Calculated properties

| Compound | Symmetry | experiment | Theory | Bulk modulus B<sub>0</sub> [GPa] |
|---|---|---|---|---|
| rhombohedral Pd<sub>3</sub>Ge<sub>4</sub> | R-3m | - | GGA-PBEsol | 126 |
| Y2Co2Ga | C2/c | - | GGA-PBEsol | 100 |
| monoclinic CoPdAu<sub>2</sub>Sn<sub>4</sub> | C2/m | - | GGA-PBEsol | 115 |
| tetragonal MgZn<sub>2</sub>HgTe<sub>4</sub> | I-4 | - | GGA-PBEsol | 44 |
| MnRuIr4 | P2/m | - | PET-OMat-S (machine-learned potential) | 224 |
| trigonal SrAs<sub>2</sub>S<sub>6</sub> | P-31m | - | PET-OMAD-S (machine-learned potential) | 49 |
| orthorhombic Fe<sub>3</sub>Ni<sub>2</sub> | Pmna | Fe0.60Ni0.40 (alloy, Fm-3m): bulk modulus = 129 GPa (paramagnetic-state modulus) | PET-OMat-S (machine-learned potential) | 172 |
| monoclinic NaAg<sub>2</sub>Tl<sub>3</sub>S<sub>6</sub> | C2/m | - | GGA-PBEsol | 58 |
| tetragonal Co<sub>4</sub>Pt<sub>5</sub>Cu | P4/mmm | - | EAM (force field) | 227 |
| tetragonal V<sub>5</sub>MoFe<sub>2</sub> | I4/mmm | - | MACE-MPA-0 (machine-learned potential) | 222 |
| trigonal ZrNb<sub>2</sub>MoN<sub>4</sub> | P3m1 | - | PET-MAD-S 1.6 (machine-learned potential) | 247 |
| Ta2Ru5Co | P4/mmm | - | SevenNet-l3i5 (machine-learned potential) | 274 |